First-principles data

Q: What does harmonic transition-state theory on optB88-vdW//rev-vdW-DF2 give for BHOC(CH3)(CHC(CH3)(O))* → acac* + BH* on Ru(10-15) (acac: acetylacetonate) (remark: the same calculation in rev-vdW-DF2 missed its lab check on barriers)?
A: The log10 k_f(200 °C) in s⁻¹ is 6.8, the log10 k_f(300 °C) in s⁻¹ is 8.0, the log10 k_f(400 °C) in s⁻¹ is 8.8 and the log₁₀(k_−1/s⁻¹), reverse step, per site with θ = 1 for each reacting adsorbate, T = 300 °C is 6.3.

Q: What does DFT-PBEsol give for ferroelectric Pca21-phase Hf0.25Zr0.75O2 with uncompensated V_O (3.12% of O sites) (mechanically free, single SQS configuration Zr24Hf8O62, uniform polarization flip, spacer layers turn polar and polar layers turn into spacers) (remark: not checked against measurements; an electronic state is unsure)?
A: The ΔE(reversed − initial), same dopant site occupancy is 12.9 meV per formula unit.

Task: estimate the harmonic transition-state theory on rev-vdW-DF2 result for the adsorbate reaction HCl* + O* ⟶ OH* + Cl* on the (110) surface of molybdenum (remark: this method missed its lab check on barriers; no saddle, as the path falls straight to the products).
Answer: lg(k_f/s⁻¹) at 200 °C, site-normalised, unit coverages 13.0, lg(k_f/s⁻¹) at 300 °C, site-normalised, unit coverages 12.9, lg(k_f/s⁻¹) at 400 °C, site-normalised, unit coverages 12.9 and log₁₀(k_−1/s⁻¹), reverse step, per site with θ = 1 for each reacting adsorbate, T = 300 °C 3.4

Q: What does RPBE//rev-vdW-DF2 give for AlHCl* → AlH* + Cl* on W(110) (remark: this method puts whole depositions too far uphill)?
A: The reaction energy at infinite separation of the adsorbed species is 0.45 eV.